Simulation summary

According to r2SCAN meta-GGA, intermetallic AgCu2Al3 (No. 10) (+0.75% shear strain between [100] and [010]) has a nearest-neighbor distance averaged over all atoms of 2.606 angstrom, a shortest Ag–neighbor distance in the first coordination shell of 2.643 angstrom and a maximum first-shell Ag–neighbour separation r_max of 2.838 angstrom. According to r2SCAN meta-GGA, intermetallic CePdGa6 (No. 123) (-3% biaxial strain in the (100) plane, other dimensions held) has a nearest-neighbor distance averaged over all atoms of 2.541 angstrom, a shortest Pd–neighbor distance in the first coordination shell of 2.502 angstrom and a maximum first-shell Pd–neighbour separation r_max of 2.533 angstrom. According to GGA-PBEsol, a sheet of NbSnS4 has a nearest-neighbor distance averaged over all atoms of 2.483 angstrom, a height difference Δz between the highest and lowest atoms of 2.893 angstrom, a lattice constant a of 3.490 angstrom, a b-axis lattice constant of 6.408 angstrom and a mean distance d_avg of the 6 nearest atoms from the Nb site of 2.471 angstrom. According to GGA-PBEsol, cadmium chromium germanide (Cd2CrGe2) (No. 44) (on the lattice of Hg2CrGe2) has a nearest-neighbor distance averaged over all atoms of 2.633 angstrom and a mean distance d_avg of the 8 nearest atoms from the Cd site of 2.868 angstrom. At the GGA-PBE level, In4GaP2Sb3 (No. 160) (+2.4% uniaxial strain along [0001], other dimensions held) shows a nearest-neighbor distance averaged over all atoms of 2.677 angstrom, a shortest Ga–neighbor distance in the first coordination shell of 2.414 angstrom and a maximum first-shell Ga–neighbour separation r_max of 2.414 angstrom. At the GGA-PBEsol level, HgGeSe2 (Pmn21) (+2.4% biaxial strain in the (001) plane, other dimensions held) shows a nearest-neighbor distance averaged over all atoms of 2.492 angstrom, a shortest Se–neighbor distance in the first coordination shell of 2.417 angstrom and a maximum first-shell Se–neighbour separation r_max of 3.165 angstrom. According to r2SCAN meta-GGA, intermetallic Ag3Cu4Al3 (No. 156) (+4.5% biaxial strain in the (0001) plane, other dimensions held) has a nearest-neighbor distance averaged over all atoms of 2.659 angstrom, a shortest Ag–neighbor distance in the first coordination shell of 2.786 angstrom and a maximum first-shell Ag–neighbour separation r_max of 2.927 angstrom. At the GGA-PBEsol level, tantalum titanium vanadium oxide (TaTiV2O8) (No. 8) (-3% biaxial strain in the (001) plane, other dimensions held) shows a nearest-neighbor distance averaged over all atoms of 1.830 angstrom, a shortest O–neighbor distance in the first coordination shell of 1.719 angstrom and a maximum first-shell O–neighbour separation r_max of 2.196 angstrom.